Relaxed structures from a DFT study of interstitial O near the interface of Al2SiO5 on GaN(0001)

They can include metastable forms and reference structures, such as a clean host or a free molecule. Learned potentials proposed many of the starting structures, and made any amorphous part.

A periodic cell (Al30Ga75H4N75O77Si15, charge +1, net moment 1 μB), relaxed in r2SCAN:
276
Lattice="11.4785 0 0 -0.4415 11.47 0 0.5053 -0.5656 23.5528" pbc="T T T"
N 0.436 1.634 0.015
N 10.283 7.832 0.049
N 7.237 8.594 0.027
N 0.993 10.124 0.023
N 2.691 3.939 0.108
N 8.073 5.54 0.074
N 9.369 10.853 0.063
Ga 8.456 0.711 0.49
Ga 5.388 1.479 0.477
Ga 7.576 3.72 0.545
Ga 4.542 4.512 0.525
Ga 3.642 7.52 0.518
Ga 5.851 9.821 0.547
Ga 2.228 2.096 0.565
Ga 10.686 2.994 0.623
Ga 1.388 5.31 0.567
Ga 9.875 5.992 0.593
Ga 6.7 6.82 0.609
Ga 0.581 8.324 0.641
Ga 2.822 10.521 0.564
Ga 8.934 9.062 0.706
Ga -0.346 11.353 0.691
N 8.471 0.68 2.475
N 5.392 1.438 2.469
N 2.273 2.08 2.482
N 7.596 3.73 2.518
N 4.525 4.491 2.521
N 1.424 5.293 2.543
N 3.622 7.542 2.525
N 5.851 9.873 2.519
N 2.761 10.583 2.532
N 10.699 2.971 2.58
N 9.834 6.024 2.562
N 6.726 6.8 2.571
N 0.564 8.316 2.577
N 8.948 9.083 2.625
N -0.357 11.35 2.611
Ga 2.732 3.916 2.762
Ga 6.716 0.179 3.16
Ga 3.648 0.886 3.158
Ga 0.519 1.669 3.208
Ga 8.915 2.459 3.163
Ga 5.83 3.217 3.155
Ga 11.152 4.755 3.204
Ga 8.05 5.519 3.171
Ga 4.952 6.283 3.163
Ga 1.892 7.057 3.223
Ga 10.276 7.805 3.221
Ga 7.159 8.586 3.192
Ga 4.089 9.321 3.162
Ga 1.003 10.101 3.216
Ga 9.342 10.88 3.209
O 2.587 3.418 4.663
N 6.721 0.196 5.126
N 3.657 0.854 5.132
N 8.942 2.467 5.125
N 5.839 3.236 5.125
N 8.052 5.527 5.137
N 5.007 6.351 5.127
N 7.173 8.617 5.147
N 4.095 9.336 5.131
N 0.488 1.642 5.169
N 11.157 4.768 5.16
N 1.864 7.15 5.175
N 10.27 7.831 5.175
N 0.986 10.144 5.172
N 9.344 10.881 5.158
N 2.868 4.469 5.461
Ga 11.529 -0.124 5.83
Ga 8.483 0.695 5.79
Ga 5.392 1.456 5.782
Ga 2.242 1.9 5.844
Ga 10.701 2.98 5.791
Ga 7.628 3.734 5.768
Ga 9.806 6.045 5.78
Ga 6.755 6.844 5.774
Ga 3.662 7.577 5.807
Ga 0.538 8.393 5.833
Ga 8.926 9.102 5.798
Ga 5.841 9.878 5.786
Ga 2.773 10.557 5.819
Ga 4.735 4.615 5.875
Ga 1.297 5.475 5.903
N 8.504 0.697 7.74
N 5.386 1.475 7.727
N 2.312 2.216 7.745
N 10.707 2.992 7.739
N 7.612 3.741 7.722
N 9.834 6.048 7.723
N 6.717 6.816 7.726
N 5.832 9.879 7.741
N 11.569 -0.084 7.794
N 4.553 4.54 7.79
N 1.412 5.322 7.811
N 3.652 7.572 7.753
N 0.569 8.378 7.787
N 8.939 9.104 7.751
N 2.751 10.621 7.784
Ga 6.724 0.204 8.348
Ga 8.056 5.545 8.324
Ga 3.658 0.925 8.422
Ga 0.516 1.708 8.408
Ga 8.944 2.48 8.382
Ga 5.849 3.245 8.4
Ga 2.764 4.034 8.377
Ga 11.134 4.77 8.401
Ga 4.965 6.32 8.449
Ga 1.898 7.102 8.438
Ga 10.277 7.834 8.378
Ga 7.165 8.597 8.376
Ga 4.081 9.34 8.44
Ga 9.351 10.876 8.436
Ga 0.992 10.153 8.488
N 8.078 5.559 10.247
N 6.715 0.237 10.268
N 8.956 2.499 10.34
N 5.826 3.27 10.334
N 2.747 4.016 10.348
N 11.166 4.764 10.337
N 10.311 7.822 10.312
N 7.15 8.581 10.312
N 3.641 0.927 10.381
N 0.51 1.705 10.36
N 4.945 6.281 10.392
N 1.906 7.075 10.356
N 4.076 9.312 10.389
N 9.314 10.867 10.41
N 0.982 10.183 10.496
Ga 2.293 2.22 10.893
Ga 7.61 3.805 10.872
Ga 9.832 6.054 10.882
Ga 6.729 6.792 10.916
Ga 5.85 9.895 10.909
Ga 8.442 0.722 10.971
Ga 5.409 1.47 10.953
Ga 10.701 3.013 11
Ga 1.439 5.312 10.973
Ga 0.581 8.337 10.97
Ga 8.915 9.03 11.02
Ga 11.49 -0.053 11.061
Ga 4.507 4.518 11.058
Ga 2.818 10.602 11.128
Ga 3.647 7.544 11.151
H 9.034 8.664 12.497
O 6.014 10.37 12.613
O 2.239 2.097 12.75
O 7.581 3.838 12.715
O 9.795 5.684 12.722
O 6.844 6.411 12.695
O 8.353 1.093 12.836
O 5.456 1.822 12.806
O 0.961 8.193 12.771
O 11.092 0.383 12.907
O 11.107 3.164 12.895
O 4.158 4.172 12.921
O 1.192 5.463 12.873
O 3.575 7.091 12.923
O 3.307 10.439 12.889
Al 7.115 2.266 13.416
Al 0.622 1.785 13.526
Al 11.145 4.84 13.505
Al 8.194 5.435 13.531
Al 3.868 2.245 13.613
Al 2.156 6.664 13.815
Al 9.508 0.189 13.893
O 8.14 10.1 14.019
Si 6.453 10.091 14.102
Si 0.551 8.834 14.199
Al 6.35 7.051 14.3
O 1.331 10.221 14.447
Si 2.873 10.801 14.386
Si 4.278 4.77 14.459
O 10.491 8.9 14.481
O 8.127 7.039 14.636
O 5.939 8.661 14.624
O 3.463 0.899 14.651
O 8.762 4.475 14.895
O 5.561 5.603 14.859
Al 8.834 8.639 14.859
O 7.11 2.412 15.083
O 4.088 3.256 15.142
O 2.947 5.515 15.113
O 1.155 7.553 15.096
O 6.476 -0.267 15.163
O 0.797 1.742 15.197
O 11.2 5.252 15.278
O 9.736 0.772 15.468
O 3.552 10.281 15.847
Si 9.77 4.763 16.047
Al 0.094 6.764 16.444
O 8.624 9.235 16.43
Al 1.063 0.84 16.582
Si 6.672 2.445 16.576
Al 5.61 -0.37 16.651
O 5.306 1.528 16.844
Al 3.633 2.404 16.756
O 10.112 3.387 16.892
O 0.756 10.591 16.883
Al 9.493 1.381 17.014
O 1.763 3.523 16.995
Al 2.774 5.05 16.977
O 9.7 6.125 16.965
O 6.614 3.897 17.225
O 2.689 0.989 17.309
O 1.458 6.19 17.427
O 11.152 8.161 17.407
Al 2.653 10.647 17.396
O 7.772 1.606 17.519
Al 11.716 3.252 17.744
O 3.89 6.619 17.692
O 6.707 6.798 17.726
O 4.009 3.892 17.752
Si 8.136 9.706 17.838
O 6.522 10.129 17.754
O 11.306 1.398 17.893
Si 0.386 9.434 17.976
O 9.353 -0.273 18.233
Al 8.428 6.747 18.226
O 2.021 9.068 18.199
O 4.206 10.815 18.218
Al 2.411 7.338 18.442
Si 5.319 6.905 18.518
Al 5.563 4.082 18.592
O 8.431 8.453 18.837
Al 10.737 0.149 19.244
O 11.322 4.091 19.227
Al 5.436 10.068 19.215
O 11.233 10.198 19.216
O 8.816 5.311 19.265
O 4.957 8.305 19.289
Al 7.536 1.712 19.37
O 9.155 2.538 19.434
O 5.39 5.586 19.544
O 6.197 2.807 19.636
Si 9.734 4.084 19.67
O 7.084 0.067 19.952
O 2.066 6.953 20.042
O 10.669 0.895 20.894
O 5.348 10.021 21.084
O 1.756 -0.385 21.28
O 7.661 1.948 21.333
O 1.42 2.55 21.286
O 10.079 3.807 21.301
O 2.325 4.716 21.306
O 9.386 7.29 21.286
O 6.36 7.487 21.328
O 8.045 9.855 21.337
O 4.61 2.625 21.42
O 0.231 8.636 21.438
O 2.932 9.024 21.356
Al 9.426 2.127 21.538
Si 6.247 2.923 21.489
Al 0.442 4.218 21.499
O 6.712 4.464 21.492
Al 5.681 5.862 21.477
O 0.274 6.01 21.451
Si 2.427 6.347 21.479
O 4.059 6.661 21.491
Al 4.617 8.419 21.496
Si 6.756 10.797 21.47
Al 0.822 0.971 21.716
Al 7.933 8.134 21.672
Al 3.043 3.197 21.786
Si 10.872 7.303 21.84
Si 1.521 9.577 21.795
H 4.105 0.277 22.493
H 8.541 4.981 22.606
H 9.87 10.213 22.596
N 7.181 -0.355 23.249
N 9.462 1.918 23.432
N 6.326 2.672 23.404
N 2.316 6.52 23.352
N 4.116 0.313 23.514
N 11.681 4.153 23.475
N 5.482 5.71 23.508
N 4.638 8.714 23.478

A periodic cell (Al30Ga75H4N75O77Si15, charge +2), relaxed in r2SCAN:
276
Lattice="11.4785 0 0 -0.4415 11.47 0 0.5053 -0.5656 23.5528" pbc="T T T"
N 3.607 0.938 0.022
N 10.299 7.862 0.047
N 7.259 8.624 0.019
N 1.01 10.152 0.021
N 0.488 1.681 0.057
N 2.711 3.982 0.094
N 8.089 5.567 0.067
N 9.4 10.888 0.063
Ga 8.478 0.738 0.481
Ga 5.414 1.507 0.462
Ga 7.592 3.748 0.531
Ga 4.543 4.538 0.532
Ga 3.656 7.551 0.495
Ga 5.87 9.848 0.53
Ga 2.838 10.555 0.544
Ga 10.698 3.027 0.615
Ga 1.414 5.329 0.574
Ga 9.891 6.021 0.578
Ga 6.719 6.849 0.593
Ga 0.597 8.352 0.63
Ga 2.26 2.199 0.661
Ga 8.954 9.097 0.698
Ga -0.314 11.389 0.69
N 8.5 0.702 2.475
N 5.435 1.454 2.451
N 7.618 3.751 2.51
N 4.551 4.52 2.53
N 3.636 7.572 2.507
N 5.871 9.893 2.509
N 2.776 10.613 2.519
N 2.326 2.212 2.632
N 10.704 3 2.575
N 1.427 5.329 2.554
N 9.842 6.053 2.552
N 6.748 6.827 2.562
N 0.575 8.355 2.572
N 8.97 9.118 2.624
N -0.323 11.395 2.618
Ga 2.774 4.056 2.989
Ga 6.749 0.191 3.147
Ga 3.703 0.898 3.114
Ga 5.859 3.231 3.128
Ga 4.974 6.318 3.129
Ga 4.108 9.346 3.139
Ga 0.524 1.715 3.195
Ga 8.929 2.479 3.16
Ga 11.147 4.783 3.184
Ga 8.063 5.539 3.155
Ga 1.903 7.098 3.193
Ga 10.289 7.83 3.207
Ga 7.181 8.61 3.178
Ga 1.024 10.132 3.209
Ga 9.374 10.91 3.209
O 2.771 4.096 5.03
N 6.755 0.187 5.122
N 3.695 0.895 5.088
N 8.956 2.475 5.132
N 5.83 3.226 5.107
N 11.163 4.762 5.146
N 8.058 5.525 5.124
N 4.962 6.304 5.101
N 1.888 7.097 5.148
N 7.183 8.605 5.139
N 4.102 9.349 5.114
N 0.593 1.739 5.171
N 10.284 7.834 5.164
N 1.007 10.146 5.17
N 9.408 10.913 5.167
Ga 2.417 2.218 5.473
Ga 4.6 4.552 5.75
Ga 6.735 6.817 5.742
Ga 0.132 -0.06 5.828
Ga 8.513 0.696 5.786
Ga 5.427 1.44 5.764
Ga 10.716 2.987 5.799
Ga 7.616 3.739 5.753
Ga 1.372 5.379 5.784
Ga 9.815 6.049 5.766
Ga 3.665 7.579 5.777
Ga 0.555 8.374 5.812
Ga 8.948 9.115 5.778
Ga 5.855 9.868 5.771
Ga 2.781 10.587 5.796
N 2.403 2.704 7.352
N 8.512 0.691 7.741
N 5.367 1.425 7.717
N 7.563 3.724 7.709
N 4.489 4.518 7.685
N 1.364 5.414 7.709
N 9.811 6.034 7.709
N 6.707 6.795 7.696
N 3.649 7.519 7.724
N 8.931 9.092 7.736
N 5.839 9.857 7.73
N 11.565 -0.088 7.808
N 10.697 2.981 7.761
N 0.536 8.398 7.766
N 2.771 10.461 7.76
N 2.226 1.745 8.152
Ga 6.747 0.177 8.342
Ga 8.037 5.525 8.307
Ga 8.896 2.486 8.389
Ga 5.785 3.22 8.368
Ga 2.727 4.325 8.427
Ga 11.123 4.778 8.384
Ga 4.972 6.292 8.403
Ga 1.865 7.154 8.399
Ga 10.261 7.819 8.364
Ga 7.163 8.573 8.358
Ga 4.115 9.244 8.431
Ga 9.327 10.843 8.445
Ga 3.795 0.629 8.485
Ga 0.987 10.138 8.495
Ga 0.277 1.634 8.614
N 8.054 5.54 10.227
N 6.703 0.218 10.258
N 8.913 2.49 10.345
N 5.778 3.255 10.302
N 2.703 4.013 10.327
N 11.144 4.747 10.324
N 4.925 6.241 10.349
N 1.88 7.054 10.323
N 10.29 7.807 10.297
N 7.131 8.556 10.293
N 3.642 0.866 10.405
N 4.071 9.273 10.381
N 9.294 10.843 10.42
N 0.412 1.677 10.498
N 0.966 10.168 10.505
Ga 2.256 2.183 10.845
Ga 7.563 3.797 10.862
Ga 9.806 6.041 10.868
Ga 6.705 6.771 10.898
Ga 5.841 9.871 10.907
Ga 8.423 0.702 10.989
Ga 5.409 1.454 10.961
Ga 1.394 5.309 11.001
Ga 0.557 8.313 10.963
Ga 8.888 9.002 11.021
Ga 11.454 -0.109 11.143
Ga 10.63 3.027 11.07
Ga 4.479 4.5 11.062
Ga 3.628 7.505 11.126
Ga 2.804 10.536 11.166
H 9.001 8.641 12.497
O 6.046 10.385 12.594
O 2.223 2.1 12.712
O 7.555 3.835 12.705
O 9.775 5.683 12.704
O 6.827 6.408 12.676
O 8.356 1.09 12.847
O 5.454 1.82 12.8
O 0.945 8.178 12.756
O 11.068 3.165 12.934
O 4.135 4.155 12.909
O 1.158 5.449 12.883
O 3.554 7.037 12.887
O 3.328 10.339 12.904
O 11.082 0.351 12.963
Al 7.111 2.262 13.423
Al 0.615 1.785 13.528
Al 11.103 4.843 13.539
Al 8.177 5.434 13.526
Al 3.848 2.231 13.598
Al 2.149 6.64 13.818
Al 9.494 0.181 13.929
O 8.136 10.088 14.035
Si 6.447 10.087 14.094
Si 0.542 8.816 14.191
Al 6.329 7.046 14.284
O 1.32 10.204 14.433
Si 2.87 10.763 14.384
Si 4.269 4.752 14.451
O 10.482 8.854 14.479
O 3.45 0.863 14.591
O 8.101 7.03 14.628
O 5.909 8.658 14.59
O 5.56 5.582 14.834
O 8.816 4.473 14.863
Al 8.825 8.622 14.876
O 6.467 -0.266 15.148
O 7.126 2.424 15.086
O 4.072 3.237 15.128
O 2.95 5.509 15.11
O 1.167 7.549 15.088
O 0.813 1.77 15.196
O 11.21 5.271 15.299
O 9.742 0.777 15.492
O 3.551 10.278 15.849
Si 9.774 4.777 16.058
Al 0.102 6.781 16.448
O 8.628 9.227 16.444
Al 5.616 -0.352 16.648
Al 1.07 0.862 16.581
Si 6.686 2.461 16.58
O 5.315 1.548 16.838
Al 3.639 2.434 16.776
O 10.119 3.408 16.909
O 0.76 10.613 16.878
Al 9.505 1.387 17.039
O 1.781 3.539 17.018
Al 2.784 5.074 16.988
O 9.685 6.146 16.96
O 6.637 3.919 17.219
O 2.703 1.006 17.293
O 1.466 6.21 17.433
O 11.159 8.18 17.402
Al 2.659 10.665 17.395
O 7.782 1.624 17.528
O 4.035 3.926 17.742
O 3.896 6.646 17.69
O 6.708 6.821 17.724
Al 0.25 3.271 17.758
Si 8.144 9.723 17.848
O 6.532 10.153 17.752
O 11.32 1.418 17.903
Si 0.392 9.455 17.972
O 9.372 -0.259 18.241
Al 8.427 6.769 18.231
O 2.027 9.09 18.195
O 4.214 10.838 18.213
Al 2.418 7.364 18.443
Si 5.322 6.934 18.52
Al 5.588 4.116 18.588
O 8.428 8.472 18.855
O 11.334 4.118 19.239
Al 5.446 10.098 19.213
O 11.25 10.213 19.22
Al 10.757 0.165 19.261
O 8.821 5.331 19.267
O 4.963 8.332 19.295
Al 7.545 1.739 19.375
O 9.17 2.558 19.45
O 5.398 5.614 19.545
O 6.208 2.837 19.635
Si 9.744 4.111 19.678
O 7.103 0.093 19.947
O 2.083 6.988 20.046
O 10.692 0.919 20.911
O 5.369 10.049 21.081
O 1.765 -0.351 21.293
O 7.668 1.972 21.339
O 1.432 2.579 21.293
O 10.091 3.838 21.309
O 2.345 4.739 21.294
O 9.406 7.308 21.282
O 6.376 7.511 21.326
O 8.069 9.885 21.336
O 4.623 2.625 21.423
O 0.247 8.665 21.438
O 2.949 9.064 21.352
Al 9.439 2.153 21.529
Si 6.255 2.947 21.489
Al 0.461 4.244 21.492
O 6.717 4.489 21.493
Al 5.692 5.89 21.474
O 0.301 6.039 21.456
Si 2.436 6.368 21.478
O 4.07 6.69 21.498
Al 4.631 8.448 21.479
Si 6.776 10.824 21.462
Al 0.844 1.006 21.744
Al 7.953 8.161 21.655
Al 3.06 3.219 21.78
Si 10.891 7.33 21.835
Si 1.536 9.608 21.791
H 4.057 0.382 22.553
H 8.558 5.006 22.598
H 9.904 10.246 22.596
N 7.201 -0.329 23.244
N 9.479 1.945 23.427
N 6.338 2.705 23.409
N 2.329 6.543 23.355
N 11.701 4.184 23.478
N 5.498 5.735 23.514
N 4.654 8.75 23.469

A periodic cell (Al30Ga75H4N75O77Si15, charge +2), relaxed in r2SCAN:
276
Lattice="11.4785 0 0 -0.4415 11.47 0 0.5053 -0.5656 23.5528" pbc="T T T"
N 3.604 0.905 0.033
N 0.48 1.652 0.047
N 2.687 3.933 0.049
N 8.095 5.52 0.025
N 10.316 7.825 0.047
N 1.03 10.119 0.032
N 9.413 10.857 0.059
Ga 8.495 0.715 0.48
Ga 5.409 1.44 0.485
Ga 7.575 3.703 0.518
Ga 4.483 4.393 0.534
N 4.965 6.262 0.52
Ga 3.593 7.582 0.521
Ga 10.704 2.991 0.64
Ga 1.443 5.281 0.631
Ga 9.897 5.987 0.607
Ga 6.794 6.837 0.581
Ga 5.91 9.822 0.555
Ga 2.833 10.562 0.613
Ga 2.251 2.165 0.68
Ga 0.603 8.323 0.667
Ga 8.964 9.07 0.692
Ga -0.306 11.365 0.703
N 8.493 0.682 2.468
N 5.418 1.403 2.473
N 7.606 3.734 2.503
N 4.484 4.344 2.504
N 5.876 9.858 2.525
N 2.291 2.166 2.607
N 10.704 2.975 2.587
N 1.451 5.288 2.588
N 9.84 6.027 2.564
Ga 4.95 6.229 2.573
N 6.793 6.815 2.586
N 3.594 7.604 2.561
N 0.575 8.322 2.599
N 8.964 9.093 2.614
N 2.774 10.61 2.565
N -0.327 11.362 2.622
Ga 5.859 3.181 3.15
Ga 6.747 0.166 3.161
Ga 3.657 0.919 3.193
Ga 0.529 1.682 3.24
Ga 8.925 2.462 3.164
Ga 2.737 3.963 3.196
Ga 11.159 4.759 3.211
Ga 8.063 5.508 3.186
Ga 10.282 7.81 3.225
Ga 7.185 8.591 3.213
Ga 4.107 9.351 3.195
Ga 1.018 10.107 3.241
Ga 9.37 10.89 3.209
Ga 1.897 7.055 3.254
O 4.798 5.739 4.616
N 6.754 0.169 5.127
N 8.932 2.474 5.125
N 5.87 3.157 5.122
N 3.637 0.953 5.158
N 0.524 1.685 5.188
N 2.694 3.94 5.161
N 11.166 4.762 5.16
N 8.067 5.523 5.154
N 1.882 7.069 5.204
N 10.276 7.832 5.178
N 7.223 8.66 5.169
N 4.083 9.441 5.164
N 0.999 10.124 5.193
N 9.387 10.91 5.16
N 5.076 6.741 5.398
Ga 11.58 -0.089 5.84
Ga 8.505 0.7 5.797
Ga 5.419 1.387 5.792
Ga 2.269 2.165 5.83
Ga 10.692 2.981 5.791
Ga 7.614 3.733 5.784
Ga 4.442 4.174 5.827
Ga 1.441 5.276 5.821
Ga 9.856 6.034 5.789
Ga 0.544 8.353 5.844
Ga 8.98 9.143 5.817
Ga 5.86 9.884 5.819
Ga 2.743 10.67 5.845
Ga 6.941 6.9 5.862
Ga 3.517 7.767 5.905
N 8.503 0.696 7.745
N 5.387 1.464 7.735
N 10.702 2.984 7.739
N 7.607 3.743 7.729
N 4.509 4.52 7.701
N 9.84 6.048 7.729
N 11.575 -0.088 7.801
N 2.306 2.211 7.79
N 1.441 5.29 7.758
N 6.741 6.826 7.778
N 3.628 7.605 7.81
N 0.567 8.368 7.793
N 8.944 9.109 7.766
N 5.835 9.878 7.769
N 2.748 10.631 7.805
Ga 8.076 5.527 8.345
Ga 6.73 0.209 8.373
Ga 3.643 0.936 8.434
Ga 0.521 1.702 8.412
Ga 8.945 2.477 8.387
Ga 5.839 3.247 8.381
Ga 2.741 4.012 8.413
Ga 11.155 4.762 8.374
Ga 4.949 6.304 8.395
Ga 1.867 7.069 8.435
Ga 10.277 7.833 8.391
Ga 7.175 8.622 8.418
Ga 9.359 10.885 8.443
Ga 4.079 9.372 8.484
Ga 0.99 10.147 8.498
N 6.714 0.234 10.29
N 8.945 2.496 10.341
N 5.81 3.273 10.31
N 11.164 4.76 10.316
N 8.073 5.553 10.257
N 4.933 6.27 10.345
N 10.304 7.819 10.324
N 3.637 0.928 10.392
N 0.5 1.697 10.368
N 2.738 4.014 10.363
N 1.885 7.067 10.353
N 7.147 8.587 10.35
N 4.072 9.319 10.421
N 9.308 10.868 10.409
N 0.975 10.176 10.508
Ga 2.282 2.214 10.898
Ga 7.595 3.795 10.866
Ga 9.832 6.044 10.875
Ga 6.711 6.784 10.902
Ga 8.445 0.721 10.984
Ga 5.401 1.474 10.953
Ga 10.694 3.01 10.988
Ga 4.499 4.52 11.044
Ga 1.427 5.306 10.975
Ga 0.574 8.333 10.986
Ga 8.921 9.036 11.034
Ga 5.844 9.903 10.953
Ga 11.481 -0.059 11.066
Ga 3.636 7.533 11.127
Ga 2.804 10.612 11.139
H 9.072 8.723 12.52
O 7.553 3.827 12.706
O 9.774 5.67 12.71
O 6.806 6.399 12.682
O 5.981 10.388 12.657
O 8.35 1.08 12.847
O 5.449 1.82 12.806
O 2.225 2.083 12.755
O 0.927 8.192 12.803
O 11.067 0.363 12.908
O 11.093 3.154 12.885
O 4.15 4.17 12.888
O 1.158 5.472 12.855
O 3.542 7.088 12.897
O 3.281 10.499 12.904
Al 7.11 2.257 13.417
Al 0.598 1.767 13.511
Al 11.128 4.829 13.488
Al 8.167 5.436 13.506
Al 3.86 2.248 13.597
Al 2.107 6.693 13.786
Al 9.492 0.163 13.911
Si 6.42 10.075 14.141
O 8.106 10.079 14.055
Si 0.515 8.847 14.233
Al 6.329 7.044 14.291
Si 4.242 4.783 14.417
O 1.297 10.244 14.45
Si 2.836 10.833 14.398
O 10.46 8.925 14.545
O 8.108 7.041 14.606
O 5.893 8.642 14.637
O 3.449 0.934 14.694
O 5.514 5.615 14.85
O 8.693 4.474 14.878
Al 8.801 8.631 14.903
O 2.888 5.502 15.044
O 7.123 2.333 15.091
O 4.072 3.272 15.11
O 1.116 7.558 15.12
O 6.46 -0.306 15.231
O 0.743 1.672 15.18
O 11.165 5.225 15.258
O 9.71 0.696 15.507
O 3.505 10.282 15.846
Si 9.729 4.727 16.007
Al 11.531 6.735 16.456
O 8.523 9.152 16.495
Al 0.962 0.747 16.557
Si 6.635 2.406 16.567
Al 5.529 -0.338 16.671
Al 3.513 2.355 16.661
O 5.246 1.518 16.841
O 10.062 3.329 16.809
O 1.721 3.472 16.846
Al 2.707 5.006 16.875
O 9.675 6.087 16.938
O 0.676 10.506 16.882
Al 9.441 1.358 17.032
O 6.539 3.878 17.166
O 2.598 0.933 17.28
O 1.432 6.149 17.413
Al 2.57 10.609 17.381
O 3.858 6.575 17.471
O 6.733 6.812 17.54
O 11.091 8.092 17.483
O 7.729 1.627 17.573
Al 11.684 3.211 17.627
O 3.898 3.836 17.709
O 11.269 1.371 17.877
Si 8.103 9.69 17.907
O 6.503 10.174 17.887
Si 0.335 9.378 18.016
O 9.349 -0.309 18.242
Al 8.426 6.745 18.168
Si 5.297 6.881 18.222
O 1.981 9.018 18.192
O 4.127 10.78 18.215
Al 2.435 7.294 18.382
Al 5.451 4.005 18.49
O 8.372 8.409 18.899
O 11.324 4.172 19.033
O 4.873 8.182 19.099
Al 5.285 9.881 19.137
O 11.216 10.184 19.249
Al 10.718 0.144 19.263
O 8.787 5.323 19.265
O 5.363 5.594 19.304
Al 7.569 1.896 19.432
O 9.23 2.584 19.386
Si 9.803 4.136 19.602
O 6.141 2.905 19.66
O 2.231 6.926 20.012
O 7.369 0.332 20.215
O 10.681 0.921 20.904
O 5.47 9.987 20.939
Al 5.6 5.988 21.01
O 10.212 3.864 21.231
O 1.759 -0.373 21.298
O 7.737 2.452 21.335
O 1.418 2.559 21.287
O 2.417 4.691 21.293
O 9.472 7.224 21.274
O 6.39 7.505 21.252
O 2.996 9.094 21.338
O 8.134 9.811 21.337
O 4.584 2.38 21.428
O 0.31 8.619 21.429
Al 9.473 2.21 21.52
Si 6.146 2.955 21.533
O 0.445 6.039 21.469
Si 2.423 6.32 21.484
Si 6.864 10.777 21.45
Al 0.524 4.215 21.576
O 4.1 6.69 21.598
Al 8.006 8.096 21.594
Al 4.638 8.482 21.608
Al 0.828 0.982 21.741
O 6.161 4.565 21.7
Al 3.074 3.132 21.755
Si 10.95 7.297 21.848
Si 1.567 9.598 21.806
H 4.064 0.362 22.565
H 8.619 4.978 22.557
H 9.909 10.221 22.592
N 7.219 -0.38 23.233
N 9.487 1.927 23.414
N 6.316 2.634 23.413
N 2.331 6.512 23.374
N 11.718 4.162 23.508
N 7.779 8.021 23.524
N 4.672 8.76 23.503
